crystal; symmetry; case; functional; remark; result
NbBGe2; R3m; -; SCAN; -; "density of states within about 0.2 eV of the Fermi energy 0.300 states/eV per atom; average vF 7.174 10⁵ m/s"
Ga4ISe2S; Cm; -; LDA; doubtful: it relaxed to a cell whose proportions differ from the given one's by over 8%; density of states within about 0.2 eV of the Fermi energy 0.381 states/eV per atom
PtNi3Ge2Si2; Pm; under biaxial strain of +2.4% in the (100) plane; LDA; -; density of states within about 0.2 eV of the Fermi energy 0.344 states/eV per atom
RuCoPtNi; Pmm2; -; GGA-PBEsol; doubtful; "density of states within about 0.2 eV of the Fermi energy 1.251 states/eV per atom; average vF 2.681 10⁵ m/s; spin polarization near EF -9.51 %; largest on-site spin moment 1.080 μ_B"